Simulation summary

Crystal & Symmetry & Case & Theory & Volume [Å³ per atom] \\
\hline
CsPbInCl6 & P312 & - & DFT (PBEsol) & 36.2 \\
CoTe5 & P2/m & - & DFT (PBEsol) & 27.3 \\
MgYAu2Zn2 & P-3m1 & - & DFT (PBEsol) & 18.4 \\
TiMnRhPb & F-43m & - & SCAN & 15.2 \\
dizirconium carbide & C2/m & - & hybrid DFT (HSE06) & 17.2 \\
As4SeS3Br4 & Cm & - & r2SCAN+D3(BJ) & 26.3 \\
Ga4AlBN6 & R3 & 4 GPa & PET-OMAD-S (machine-learned potential) & 10.0 \\
Na2LiN9 & C2/m & - & r2SCAN+D3(BJ) & 12.6 \\